DFT results

Formula  Space group  Method  Mean energy of the filled chlorine 3p states measured from the valence band edge [eV]
LiTlRuCl6  P312  r²SCAN+rVV10  -2.81